{"formula": "gaseous AlCl2(OCH2CF3)", "case": "name: dichloro(2,2,2-trifluoroethoxo)aluminium", "xc": "ωB97X-D3(BJ)", "Al–Cl distance (center to ligand) [Å]": 2.085, "d(Al–O) [Å]": 1.722, "θ(Cl–Al–Cl) [°]": 120, "smallest Cl–Al–O valence angle [°]": 118, "maximum bond angle θ(Cl-Al-O) [°]": 119}
{"formula": "a-Ga-Zn-O (cation ratio Ga:Zn = 5:1)", "case": "O atom (bonded to 3 Ga; 2.98 Å from the defect) at an O vacancy holding one H (charge +1; as H on metal; the missing O was bonded to 3 Ga; nearest metals Ga at 1.8 Å, Ga at 2.2 Å, Ga at 2.4 Å, Ga at 3.3 Å and Ga at 3.5 Å)", "xc": "LAK on r2SCAN geometries", "remark": "such values missed their lab check; a learned potential made the glass", "C_Q(¹⁷O) [MHz]": 5.59}
{"formula": "a-In-Zn-O (cation ratio In:Zn = 1:2)", "case": "Zn atom (bonded to 4 O at 1.91 to 2.16 Å), quenched sample no. 1, free of defects", "xc": "r2SCAN with semicore states", "remark": "such values missed their lab check; a learned potential made the glass", "QCC C_Q for Zn-67 [MHz]": -18.1}
{"formula": "BN", "sg": "F-43m", "case": "slip by 1/2[1-10] on the (111) plane, shuffle-set slip, 2×10²⁰ conduction electrons per cubic centimeter", "xc": "r2SCAN meta-GGA", "magnitude of the slip vector [Å]": 2.552}
{"formula": "GaSb", "case": "Ta-on-Ga substitution (TaGa)", "xc": "DD-RSH-CAM", "remark": "a charge may not be stable; a further charge may be stable", "most positive thermodynamically stable charge state [e]": 0.00, "lower end of the stable charge-state range [e]": -4}
{"formula": "splitting of the Si–N linkage of SiF3-N(SiH3)2 (a molecular model of silicon nitride) by a pair of HF molecules in aqueous media", "case": "1 M pre-complexed etchant, +3 explicit H2O, associative route", "xc": "ωB97M-V/C-PCM//B3LYP-D4", "remark": "this method missed its lab check", "Int3 adduct free energy vs. free reactants (25 °C) [kJ/mol]": -15.9, "Gibbs energy of the fourth transition state relative to the separated reactants (Si-N breaks and 2 H transfers, 25 °C) [kJ/mol]": 18.2, "free energy of the product complex with respect to the isolated reactants at 25 °C [kJ/mol]": -50.4}
{"formula": "decomposition of adsorbed cyclo[CH(SiCl3)CHCHCHCH] to surface-bound cyclopentadienyl and SiCl3 on the silicon-terminated (021) face of C49-TiSi2 (lattice constants a < c < b)", "xc": "optB88-vdW//rev-vdW-DF2", "remark": "the same calculation in rev-vdW-DF2 missed its lab check; a much lower path may exist; DFT didn't follow the whole path", "activation barrier relative to the adsorbed reactant [eV]": 1.41, "transition-state level on the energy profile, with the gas-phase reactant as zero [eV]": 0.16}
{"formula": "W:Hf0.5Zr0.5O2, monoclinic P21/c, with W on 12.5% and compensating vacancies on 6.25% of the cation sites", "case": "no applied stress, one SQS realization with cell contents Zr14Hf12W4O64", "xc": "r2SCAN meta-GGA", "remark": "not checked against measurements", "computed band gap Eg (counting any defect levels) [eV]": 3.1}
{"formula": "HfZrO4", "sg": "P21", "case": "Y on Hf's site, an ordered alloy, with the pure elements as reservoirs", "xc": "HSE06 hybrid DFT", "remark": "a hybrid suits this metal reservoir poorly; not checked against measurements", "midgap formation energy [eV]": 0.61, "favored charge state for the Fermi level at the gap center [e]": -1, "energy of formation for net charge +1 with the electron chemical potential at the VBM [eV]": 1.85, "energy of formation for net charge -1 with the electron chemical potential at the VBM [eV]": 3.48}
{"formula": "SrPtIn4", "sg": "Cmcm", "case": "r2SCAN structure, axes a < c < b", "xc": "r2SCAN with spin–orbit coupling + Boltzmann transport with a constant mean free path", "remark": "the same calculation in r2SCAN missed its lab check", "single-band carrier concentration at 295 K from the absolute value of the mean RH [×10²² cm⁻³]": 14.0, "Hall mobility at 295 K divided by the mean free path in nm [cm2/V·s]": 0.232}
{"formula": "methyl-terminated amorphous SiO2 with residual OH (2.8 Si-CH3 and 1.4 OH per nm²), a model of SiOCH", "case": "reaction O-H* + Si(nPr)(OMe)3 → O-Si(nPr)(OMe)2* + MeOH (Si(nPr)(OMe)3 = trimethoxy(propyl)silane), lateral cell area 1.45 nm², under 10 Pa of gas", "xc": "transition-state theory on r2SCAN+rVV10", "remark": "this method missed its lab check on sticking probabilities; one patch of a glass that a learned potential made; the saddle covers only part of the step; the slab may have a lower form", "log10 of the net rate per site in s⁻¹ at 150 °C, ignoring competing reactions": -7.9, "log10 of the net rate per site in s⁻¹ at 250 °C, ignoring competing reactions": -7.3, "log10 of the net rate per site in s⁻¹ at 350 °C, ignoring competing reactions": -6.9, "log10 of the net rate per site in s⁻¹ at 450 °C, ignoring competing reactions": -6.6}
{"formula": "rutile TiO2", "sg": "P42/mnm", "case": "Ca-on-Ti substitution (CaTi), at the chemical-potential limit giving the lowest formation energy, Δμ(Ca) = -6.27 eV, Δμ(Ti) = -7.76 eV (elemental references)", "xc": "r2SCAN with HSE06 band edges", "remark": "not checked against measurements", "energy of formation for net charge 0 with the electron chemical potential at the VBM [eV]": 5.05, "energy of formation for net charge -2 with the electron chemical potential at the VBM [eV]": 5.29, "midgap formation energy [eV]": 1.91}
{"formula": "single Mg atom on a pristine 2D GaSe sheet, one monolayer thick and freestanding", "xc": "RPBE on r2SCAN+rVV10 geometries", "remark": "not checked against measurements; a trap on the path costs more to leave", "trans-sheet penetration energy barrier measured from the as-landed position [eV]": 1.77}
{"formula": "Hf0.5Zr0.5O2 in the antipolar Pbca phase with Sn substituting on 6.25% of cation sites and uncompensated V_O on 1.56% of O sites", "case": "no applied stress, one SQS realization with cell contents Hf15Zr15Sn2O63", "xc": "r2SCAN+rVV10", "cell volume divided by the number of cation sites [Å^3]": 33.29}
{"formula": "the gas-phase dissociative ionization e⁻ + Ir(Me-amd)(cod) → Ir(Me-amd) + cod⁺ + 2 e⁻", "case": "Me-amd: N,N'-dimethylacetamidinato, cod: 1,5-cyclooctadiene", "xc": "r2SCAN-D4//ωB97X-D3(BJ)", "remark": "not checked against measurements", "Eth (thermochemical, 0 K) [eV]": 13.44}
{"formula": "gaseous Rh(O2CH)2", "case": "name: bis(formato)rhodium", "xc": "binary-encounter-Bethe (BEB) theory on Hartree-Fock orbitals with an ωB97M-V threshold", "remark": "not checked against measurements; Hartree-Fock's electronic state may differ from DFT's", "ionization rate constant Kiz for Maxwellian electrons at Te = 2 eV [m³/s]": 1.2e-16, "ionization rate constant Kiz for Maxwellian electrons at Te = 3 eV [m³/s]": 1.3e-15, "ionization rate constant Kiz for Maxwellian electrons at Te = 5 eV [m³/s]": 1e-14, "ionization rate constant Kiz for Maxwellian electrons at Te = 10 eV [m³/s]": 6.7e-14}
{"formula": "gas-phase dissociative electron attachment e⁻ + InHEt → InEt⁻ + H", "xc": "CCSD(T)//ωB97X-D3(BJ)", "remark": "not checked against measurements", "Eth (thermochemical, 0 K) [eV]": 1.17}
{"formula": "dissociation of adsorbed CH2CH into CH2C* and H* on Al-terminated Al3Ta(110)", "xc": "r2SCAN+rVV10//rev-vdW-DF2", "remark": "the same calculation in rev-vdW-DF2 missed its lab check", "activation barrier relative to the adsorbed reactant [eV]": 0.79}
{"formula": "Cu", "sg": "Fm-3m", "case": "In substitutional (InCu)", "xc": "r2SCAN meta-GGA", "defect relaxation volume (216-site supercell) [Å^3]": 10.1, "nearest defect atom–Cu distance [Å]": 2.62, "QTAIM charge of the In defect atom [e]": 0.41}
{"formula": "fluorinated (-111)-oriented slab of monoclinic HfO2 with 18.3 × 10¹⁴ fluorine atoms per cm²", "case": "ligand transfer F* + SiCl2(CH3)2 → Cl* + SiFCl(CH3)2, which hands Cl to a top Hf atom (originally bonded to 5 F and 3 O), lateral cell area of 1.31 nm²", "xc": "r2SCAN+rVV10", "remark": "not checked against measurements; the starting site has a lower form; the surface is metastable, as it has a lower form", "binding energy of the reactant on the surface before reaction (negative if bound) [eV]": -0.57, "reaction energy before product desorption, relative to the separated reactants [eV]": 0.63}
{"formula": "the reaction Ir(cyclo[CCHCHCHCH])(CO)2* → Ir(CO)2* + cyclo[CCHCHCHCH]* on Ir(111)", "xc": "harmonic transition-state theory on rev-vdW-DF2", "remark": "this method missed its lab check on barriers", "log₁₀ of the forward rate constant kf (s⁻¹) at 200 °C": 4.6, "log₁₀ of the forward rate constant kf (s⁻¹) at 300 °C": 6.2, "log₁₀ of the forward rate constant kf (s⁻¹) at 400 °C": 7.4, "log10 of the reverse reaction rate per site in s⁻¹ at unit coverages and 300 °C": 12.0}
{"formula": "Hf0.5Zr0.5O2:Ce (Pca2₁, Ce on 3.12% of cation sites)", "case": "no applied stress, one SQS realization with cell contents Zr16Hf15CeO64", "xc": "r2SCAN meta-GGA", "lattice parameter a [Å]": 5.277, "unit-cell edge b [Å]": 5.065, "cell parameter c [Å]": 5.093}
{"formula": "β-Si3N4(0001) (6.0 NH2/nm², 6.0 NH/nm²)", "case": "Si atom (in C4H12NSi; bonded to N and 2 C, and to N of the surface) of the adsorbed product of the step N-H* + SiMe2(NMe2)2 → N-SiMe2(NMe2)* + HNMe2, surface coverage 0.67 nm⁻²", "xc": "HSE06 ΔSCF on r2SCAN+rVV10 geometries", "remark": "its lab check passed, but had no case like this; the product may have lower forms", "Si 2p3/2 core-electron binding energy (CEBE) from the adsorbate-free substrate's vacuum level on a scale anchored to one measured line [eV]": 104.88, "Si 2p3/2 binding energy shift relative to the substrate peak [eV]": 0.20}
{"formula": "•Ga≡N3 defect near the SiO2/GaN(1-100) interface", "case": "0.7 Å deep in GaN, measured from interface 2", "xc": "TASK", "remark": "one site in one model; the same calculation in HSE06 failed its lab check on Si and SiC", "disproportionation energy U_eff for 2 D^q → D^(q+1) + D^(q−1), q = 0 [eV]": 1.19}